First-principles data

* beta-Ga2O3 (space group C2/m, #12), H interstitial defect paired with a H interstitial defect, charge 0: DFT-r2SCAN (remark: such values missed their lab check) initial-state O 1s BE shift vs. pristine bulk (one atom, 2.0 Å from defect center) -0.13 eV, initial-state O 1s core-level shift (CLS) in binding energy vs. pristine bulk, mean over 2 atoms 2.2 Å from the defect centre -0.10 eV, initial-state O 1s core-level shift (CLS) in binding energy vs. pristine bulk, mean over 2 atoms 2.3 Å from the defect centre -0.02 eV, initial-state O 1s BE shift vs. pristine bulk (one atom, 2.4 Å from defect center) -0.10 eV, initial-state O 1s BE shift vs. pristine bulk (one atom, 3.2 Å from defect center) 0.07 eV, initial-state O 1s core-level shift (CLS) in binding energy vs. pristine bulk, mean over 2 atoms 4.4 Å from the defect centre -0.10 eV